crystal & case & functional & remark & final-state (screening) contribution to the Si 2p binding energy shift relative to the same atom in the defect-free structure [eV] \\
\hline
monoclinic HfO2(001) on amorphous SiO2 & Si atom (bonded to 4 O at 1.62 to 1.66 Å; 2.7 Å from the defect's centre; 4.4 Å into the amorphous SiO2 from the interface) at an O vacancy (charge +2; 6.2 Å into the amorphous SiO2 from the interface) in a stack & PBEsol ΔSCF on HSE06 geometries & atoms' shifts narrowly missed their lab check; one small model of the interface; includes a wider rearrangement of the stack; atoms move off their sites; the frozen core made Si's shifts 12% too large in test molecules & -0.07 \\